Calculated properties

wurtzite GaN [P63mc], Mo on Ga's site, charge +1, 2 unpaired electrons, no free-carrier scattering, 1e20 defects/cm³, averaged over directions; HSE06 (partly with r²SCAN force constants) + T-matrix and Boltzmann transport (remark: the same calculation in r2SCAN missed its lab check on dopants that give free carriers; leaves out scattering by the defect's spin or reorientation; from a small supercell, whose images affect the defect strongly); lattice thermal conductivity at 300 K (with only the defect's mass change): 202 W/(m K)
oxygen vacancy in amorphous indium–zinc oxide (In:Zn atomic ratio 1:2), average over sites; DFT-HSE06 (remark: a learned potential made the glass; probably too shallow; leaves out levels buried in the valence band, so may be too shallow; some of its traps are shallow in r2SCAN, and may ionise in a larger cell); filled Kohn-Sham defect level relative to the conduction band minimum (charge 0): -1.00 eV
(0001) surface of β-Si3N4 bearing 6.0 NH2 and 6.0 NH per nm², after 2.0 NH2 per nm² were replaced by Cl, 1.50 nm² supercell; r²SCAN+rVV10; number of broken back bonds in the cell: 0.0
CO2 adsorbed on silicon (100)-(2×1) terminated with one H per dimer atom, coverage 0.85 × 10¹⁴ cm⁻², molecular state; rev-vdW-DF2//r²SCAN+rVV10 (remark: not checked against measurements; at best metastable, as a reacted form is lower in r2SCAN+rVV10); adsorption energy (negative if bound): -0.15 eV
WO3 [P21/c], P on O's site, on the 4e site with 2 W neighbours at a mean 1.97 Å; DD-RSH-CAM (remark: a lower state may be missing; not converged with the cell's size; this method missed its lab check); transition level above valence band (+3/+2): 3.43 eV; transition level below conduction band (+3/+2): 0.46 eV
amorphous InGaZnO4 (cooled at 3 K/ps), Ga atom (neighbours O at 1.89, 1.90, 2.00 and 2.13 Å; H at 1.64 Å; nearest metal Zn at 2.87 Å; 1.64 Å from the defect) at interstitial H (charge -1; as H on metal; nearest metals Ga at 1.6 Å, Zn at 1.8 Å, Zn at 2.5 Å, Ga at 2.6 Å and Zn at 2.7 Å); HSE06 on r²SCAN geometries (remark: such values missed their lab check; a learned potential made the glass; usually not the lowest form at this charge); quadrupole coupling C_Q of ⁷¹Ga: -9.6 MHz; field-gradient asymmetry η: 0.53
adsorbed SiF3N(CH3)2 on the Si-terminated (011) facet of PtSi (axes chosen so that b < a < c); r²SCAN+rVV10//rev-vdW-DF2 (remark: the same calculation in rev-vdW-DF2 missed its lab check); adsorption energy (negative if bound): -1.09 eV; formation energy (against CH4(g), NH3(g), SiH4(g), HF(g) and H2(g)): -3.74 eV
methylated amorphous SiO2 (a model of SiOCH), with 2.8 Si-CH3 and 1.4 OH per nm², reaction O-[C3H9Si]* + MoO2Cl2 → O-MoOCl2(O[C3H9Si])* at a full inhibitor layer of (dimethylamino)trimethylsilane (bound by SiMe3(NMe2) + H* → SiC3H9* + C2H7N; 0.7 per nm²), 1.45 nm² cell, gas at 10 Pa; transition-state theory on r²SCAN+rVV10 (remark: not checked against measurements; one patch of a glass that a learned potential made; the product can fall back, so it assumes a further step that takes 1 s; the slab may have a lower form; with estimated vibrations); log10 of the net rate per site in s⁻¹, ignoring competing reactions (250 °C): -12.0; log10 of the net rate per site in s⁻¹, ignoring competing reactions (400 °C): -10.7; log10 of the net rate per site in s⁻¹, ignoring competing reactions (550 °C): -11.4
single O atom inserted into amorphous Ta4N5, mean of the supercells, without zero-point correction; RPBE on rescaled r²SCAN geometries (remark: not checked against measurements; a most stable site has a host atom moved to another place, and a lower one may have been missed; a lower path may have been missed; for H in metallic glasses such barriers are mostly above the measured ones; a learned potential made the glass); activation energy of diffusion: 3.05 eV
Ru–La pair (neutral atoms, isolated), lowest electronic state found, relative to the separated-atom limit; scalar-relativistic CCSD(T) (remark: not checked against measurements; less sure, as one determinant describes the pair poorly); interaction energy (1.8 Å apart): -2.357 eV; interaction energy (2 Å apart): -4.955 eV
HfSi [Pnma], Si-site vacancy (V_Si); r²SCAN + defect scattering theory (remark: not checked against measurements; only the initial slope, as a whole at.% may add far less; spin-orbit coupling would change it); residual resistivity in the dilute limit (averaged over directions): 99.3 μΩ cm per at.%; residual resistivity in the dilute limit (along a): 109 μΩ cm per at.%; residual resistivity in the dilute limit (along b): 101 μΩ cm per at.%; residual resistivity in the dilute limit (along c): 87.5 μΩ cm per at.%
Al(CH3)3* + CuCl* → Al(CH3)3Cl* + Cu* on θ-CuAl2(001) (Al termination); harmonic transition-state theory on RPBE//rev-vdW-DF2; log10 of the forward rate constant in s⁻¹ (200 °C, per site at unit coverages): 7.7; log10 of the forward rate constant in s⁻¹ (300 °C, per site at unit coverages): 8.5; log10 of the forward rate constant in s⁻¹ (400 °C, per site at unit coverages): 9.0